First-principles data

| formula | space group | system | functional | remark | result | expt. |
|---|---|---|---|---|---|---|
| MnIn8(PF6)7F6 | P1 | - | r2SCAN meta-GGA | - | shear modulus 4 GPa; Young's modulus 11 GPa | - |
| LiGdMo2O8 | P2/c | - | r2SCAN meta-GGA | the magnetic order is undecided | magnetic moment 0.00 μB/atom | - |
| AgZn4 | P21/m | - | r2SCAN meta-GGA | - | magnetic moment 0.00 μB/atom | - |
| MnCoAl5 | P4/mmm | - | r2SCAN meta-GGA | - | shear modulus 71 GPa; Young's modulus 175 GPa | - |
| Sr2ZnS3 | Pnma | - | DFT (PBEsol) | - | bulk modulus 54 GPa | - |
| Co2MnGe | Fm-3m | - | r2SCAN meta-GGA | - | shear modulus 108 GPa; Young's modulus 277 GPa | - |
| TaAl3 | R-3m | - | r2SCAN meta-GGA | - | density 6.51 g/cm³; energy above competing phases 373 meV/atom; cohesive energy 4.68 eV/atom; states at Fermi level 0.58 per eV per atom | TaAl3 (DO22, I4/mmm): cohesive energy = 4.79 eV per atom (derived from heat of formation); TaAl3 (I4/mmm): density = 7.02 g/cm³ (given as specific gravity) |
| (131)-oriented LiSc2O3 surface | C2/m | - | r2SCAN meta-GGA | - | adsorption energy of whole H2 in r2SCAN -0.09 eV | - |
| Sr2SiS4 | P21/m | - | r2SCAN meta-GGA | - | depth of the self-trapped hole's level 1.92 eV; hole self-trapping energy 0.54 eV | - |
| Ca8Nb7O21(PO5)(O2)3 | P1 | no spin | r2SCAN meta-GGA | - | density 3.75 g/cm³; cohesive energy 6.06 eV/atom | - |
| Ca12MnV7O32 | P1 | - | r2SCAN meta-GGA | - | bulk modulus 100 GPa | - |
| AgZn2InTe4 | I-42m | - | HSE06 hybrid DFT | - | theoretical least direct gap 1.52 eV | - |
| Li2BaS2 | P-3m1 | - | r2SCAN+U ΔSCF, scaled to measurement | - | estimated energy of Ce³⁺'s lowest 4f-5d absorption 2.84 eV | - |
| Mg2Sn3O8 | P63mc | - | r2SCAN meta-GGA | - | density 5.62 g/cm³; energy above competing phases 67 meV/atom; cohesive energy 4.88 eV/atom | - |
| Ba5Ga6O14 | Cmc21 | interstitial S | r2SCAN meta-GGA | for that concentration alone | binding energy of one added S atom -1.34 eV | - |
| Cr7ReN16 | P-6m2 | - | r2SCAN meta-GGA | - | density 6.65 g/cm³; energy above competing phases 238 meV/atom; cohesive energy 4.80 eV/atom | - |
| wurtzite BeO | P63mc | (10-10) surface | HSE06, as a correction to r2SCAN+rVV10 | - | ionisation energy by HSE06 8.35 eV; electron affinity by HSE06 at the most stable face -1.27 eV | BeO (P63mc): electron affinity = 1.5 eV |
| (10-14)-oriented LuMg2SbO6 surface | R3 | - | r2SCAN meta-GGA | may be polar | surface energy 1.75 J/m2 | - |
| Na3ReN3 | P21/c | compare: mixture | BEEF-vdW against the same mixture relaxed again | - | energy in BEEF-vdW above the mixture of its competing phases -32 meV per atom | - |
| MgRuP | Pnma | ion: Mg, by: vacancy, directions: 1 | a learned potential (on structures that it relaxed and DFT didn't) | - | migration barrier for Mg by vacancies along the easiest path, by a learned potential 0.77 eV | - |
| Ca3PdGe3 | C2/m | - | r2SCAN+rVV10 | - | magnetic moment 0.00 μB/atom | - |
| Cd3Te2Se | Cc | - | HSE06+D3 | - | formation energy -0.54 eV/atom | - |
| SrPdCd4 | Pmma | (212) surface | r2SCAN meta-GGA | - | work function 3.51 eV | - |
| Ti3Rh5 | Pbam | - | r2SCAN meta-GGA | - | mean energy of a set of vacancies 1.73 eV | - |
| LaBiOSe2 | P4/nmm | - | the RPA on parting layers (on PBEsol's orbitals, with r2SCAN+rVV10's spacing and relaxation) | - | exfoliation energy by the RPA 34.8 meV/Å² | - |
| In6WO12 | R-3 | - | HSE06 hybrid DFT | - | electronic permittivity 4.45; lowest optical vibration at Γ 87 cm⁻¹; highest vibration at Γ, with the longitudinal shift 839 cm⁻¹ | - |
| Cu2CdSnTe4 | I-42m | (001) surface | r2SCAN meta-GGA | - | surface energy 0.28 J/m2 | - |
| MnFeCo2 | P4/mmm | - | r2SCAN meta-GGA | - | formation energy -0.20 eV/atom | - |
| Ti3O | P-31c | - | r2SCAN meta-GGA | - | magnetic moment 0.00 μB/atom | - |
| (150)-oriented Y2Pt3In5 surface | Cmc21 | - | r2SCAN meta-GGA | - | surface energy 1.16 J/m2 | - |
| Y4Se7 | P-42m | - | optB86b-vdW | - | density 5.75 g/cm³; energy above competing phases 20 meV/atom; states at Fermi level 0.13 per eV per atom | - |
| Na2Zn2Si2O7 | Ama2 | - | r2SCAN meta-GGA | - | shear modulus 41 GPa; Young's modulus 103 GPa | - |